Mo3VS8 [Imm2], +1% uniaxial strain along [001] | PBE+D3(BJ) | electronic DOS in a window of about ±0.4 eV centered on the Fermi energy: 0.242 states/eV per atom | strain energy: 1.046 meV atom⁻¹ | tension-positive uniaxial stress: 2.042 GPa
Pt5Si6 [C2/c], at 6 GPa | RPBE | electronic DOS in a window of about ±0.4 eV centered on the Fermi energy: 0.314 states/eV per atom
Cd2Ru2O7 [Fd-3m] | DFT (PBEsol) | electronic DOS in a window of about ±0.4 eV centered on the Fermi energy: 0.645 states/eV per atom
LuAgSb4O12 [P-1] | DFT (PBEsol) (remark: doubtful) | electronic DOS in a window of about ±0.4 eV centered on the Fermi energy: 0.061 states/eV per atom
Ni8GeSi7 [Pm], +1.5% biaxial strain in the (100) plane | DFT-LDA | electronic DOS in a window of about ±0.4 eV centered on the Fermi energy: 0.306 states/eV per atom
Hf3Nb2WN6 [No. 65], at 20 GPa | DFT (PBEsol) | electronic DOS in a window of about ±0.4 eV centered on the Fermi energy: 0.401 states/eV per atom
RuCo3NiSi10 [No. 8], at 12 GPa | vdW-DF-cx | electronic DOS in a window of about ±0.4 eV centered on the Fermi energy: 0.320 states/eV per atom
Pb3Si5C4Ge4 [Pm] | TPSS | electronic DOS in a window of about ±0.4 eV centered on the Fermi energy: 0.311 states/eV per atom
Nb2Re2S3Se5 [P3m1] | WC | electronic DOS in a window of about ±0.4 eV centered on the Fermi energy: 0.759 states/eV per atom
Ti2HfO5 [No. 8], +2.4% (001) biaxial strain | DFT (PBEsol) | electronic DOS in a window of about ±0.4 eV centered on the Fermi energy: 0.413 states/eV per atom | strain energy: 14.15 meV atom⁻¹ | mean in-plane stress σ∥ (positive = tensile): 7.617 GPa
Nb3AsP2 [No. 8], Cm ordering, 25% unlike pairs | DFT (PBEsol) | electronic DOS in a window of about ±0.4 eV centered on the Fermi energy: 0.268 states/eV per atom | relative energy vs. the Cm ordering with 50% heteroatomic pairs: -3.201 meV atom⁻¹
TiV2NbSi8 [No. 25], (001)-plane biaxial strain: +2%, cell clamped out of plane | DFT (PBEsol) | electronic DOS in a window of about ±0.4 eV centered on the Fermi energy: 0.567 states/eV per atom
Ti2V3MoN6 [P3m1], at 15 GPa | DFT (PBE) | electronic DOS in a window of about ±0.4 eV centered on the Fermi energy: 0.645 states/eV per atom
Al3B3N5P [P3m1] | DFT-LDA | electronic DOS in a window of about ±0.4 eV centered on the Fermi energy: 0.066 states/eV per atom
HfMo2N3 [No. 194], +3% (11-20) biaxial strain | DFT (PBE) | electronic DOS in a window of about ±0.4 eV centered on the Fermi energy: 0.370 states/eV per atom
WMo2ReS8 [No. 25], under uniaxial strain of +1.2% in the [010] direction | DFT (PBE) | electronic DOS in a window of about ±0.4 eV centered on the Fermi energy: 0.237 states/eV per atom